TiMnB (P-62m) / r²SCAN / d ln M/d ln V 2.04 / bulk modulus of elasticity 192 GPa
La2Ni16In (R3m) / r²SCAN / d ln M/d ln V 2.08 / bulk modulus of elasticity 152 GPa
YMn3Pd12 (P4/mmm) / r²SCAN / d ln M/d ln V 0.21 / bulk modulus of elasticity 153 GPa
Ca2FeNi3P4 (P-4m2) / r²SCAN / d ln M/d ln V 1.12 / bulk modulus of elasticity 115 GPa
La2Ni3RhSi4 (P-4m2) / r²SCAN / d ln M/d ln V 2.95 / bulk modulus of elasticity 133 GPa
Y3GeO7 (C2221) / r²SCAN / d ln M/d ln V 0.19 / bulk modulus of elasticity 159 GPa
La2GaTe (Cmcm) / r²SCAN+rVV10 / d ln M/d ln V -1.45 / bulk modulus of elasticity 56.6 GPa
Zr2TiInN (P4/mmm) / r²SCAN / d ln M/d ln V 1.25 / bulk modulus of elasticity 149 GPa
Sr2CaMnO6 (Pm) / r²SCAN+U / d ln M/d ln V 0.61 / bulk modulus of elasticity 104 GPa
Y3ZnSi3 (Imm2) / r²SCAN / d ln M/d ln V -0.77 / bulk modulus of elasticity 89.9 GPa
Cr2TiTe6 (C2/m) / r²SCAN+rVV10 / d ln M/d ln V 0.38 / bulk modulus of elasticity 31.6 GPa
Zn2Ni3SbO8 (R-3m) / r²SCAN+U / d ln M/d ln V 0.20 / bulk modulus of elasticity 173 GPa